{"formula": "monoclinic ZrO2", "sg": "P21/c", "case": "Sc on Zr's site next to Ta on Zr's site, charge -1, spin 1/2, about C1 symmetry, nucleus: Zr with 7 O at 2.06 to 2.26 Å, 3.47 Å from the atom with the most spin", "xc": "DD-PBE0 on HSE06 geometries", "remark": "not checked against measurements", "⁹¹Zr quadrupole coupling constant CQ [MHz]": -21.9}
{"formula": "HfZrO4 (HZO)", "sg": "No. 7", "case": "F_O–W_Hf pair, polar orthorhombic phase, Hf and Zr in alternate (001) planes, charge -1, spin 1, on the O site with 2 Hf and 1 Zr at a mean 2.11 Å, about C1 symmetry, nucleus: Zr with 7 O at 2.07 to 2.34 Å and 1 W at 2.81 Å, 2.81 Å from the atom with the most spin", "xc": "r2SCAN on HSE06 geometries", "remark": "not checked against measurements", "⁹¹Zr quadrupole coupling constant CQ [MHz]": 35.5}
{"formula": "ZrSiO4 (zirconium silicate)", "sg": "No. 141", "case": "V_O, charge +1, spin 1/2, about Cs symmetry, nucleus: Zr with 8 O at 2.11 to 2.29 Å, 3.66 Å from the atom with the most spin", "xc": "DD-PBE0 on HSE06 geometries", "remark": "this charge is never the stable one", "⁹¹Zr quadrupole coupling constant CQ [MHz]": 22.4, "net spin within the atom's Voronoi cell [electrons]": 0.010}